DFT results

DFT (LDA) run on monoclinic Zr3FeCu (C2/m, No. 12), (110)-oriented surface, 9.1 Å thick finished: work function = 3.53 eV
DFT-r2SCAN run on hexagonal tantalum arsenide (TaAs) (P6_3/mmc, No. 194), (10-10)-oriented surface, 14.4 Å thick finished: density of states within about 0.2 eV of the Fermi level = 0.591 states/eV per atom
DFT (LDA) run on trigonal Hf3PdNiAuAl3 (P3, No. 143), neutral H(i) center, 27-atom cell, chemical potentials of the pure elements (remark: doubtful: it includes the strain energy of another functional's geometry) finished: formation energy = -0.46 eV
DFT-PBEsol run on triclinic Y3MnAlPS6 (P1, No. 1), middle dopant pair (remark: not the ground state; doubtful) finished: interaction energy of the pair (negative for attraction) = 0.554 eV